{"formula": "(100) N4YZr4 surface", "sg": "I4/m", "case": "terminated by half a plane of Y over ZrN", "xc": "r²SCAN", "perpendicular relaxation of the outermost yttrium atoms away from the slab's central plane [angstrom]": 0.10}
{"formula": "bixbyite In2O3", "sg": "Ia-3", "case": "Ge on In's site next to Si on In's site", "xc": "PBE0", "complex binding energy (Ge_{In}^{1+} + Si_{In}^{1+} ⇌ (Ge_{In}-Si_{In})^{2+}, energy released on pairing) [eV]": 0.00}
{"formula": "AgInSeS", "sg": "I-42d", "case": "random alloy", "xc": "r²SCAN+rVV10", "enthalpy of formation [eV/atom]": -0.5}
{"formula": "tetragonal S2Si", "case": "point defect Cl_{S}", "xc": "r²SCAN with HSE06 band edges", "(1+/0) thermodynamic transition level above the valence band edge [eV]": 2.65, "(1+/0) thermodynamic transition level below the conduction band edge [eV]": 1.56, "(0/1−) thermodynamic transition level above the valence band edge [eV]": 3.10, "(0/1−) thermodynamic transition level below the conduction band edge [eV]": 1.10}